First-principles data

formula & system & method & remark & result \\
\hline
O-site F dopant in a-InGaZnO$_{4}$ & at an O site originally bonded to Ga at 1.92 Å, Zn at 2.00 Å, Ga at 2.11 Å, In at 2.25 Å & r²SCAN & a learned potential made the glass; not checked against measurements; one site in one model & V_O filling energy per ½F$_{2}$ (charge 0 vacant, +1 occupied, ε$_{F}$ at the CBM, negative if energy is released) -5.52 eV; V_O filling energy per ½F$_{2}$ (charge +2 vacant, +1 occupied, ε$_{F}$ at the CBM, negative if energy is released) -4.72 eV \\
gaseous B(vinyl)2 & name: divinylboron & ωB97M-V//ωB97X-D3(BJ) & - & carbon 2p content of the orbital containing the added electron in the relaxed negative ion 60 %; boron 2p content of the orbital containing the added electron in the relaxed negative ion 33 %; fraction of the excess-electron orbital not spanned by the occupied free-atom shells at the anion equilibrium geometry 4 %; rms radius of the anion orbital holding the extra electron after geometry relaxation 2.0 Å \\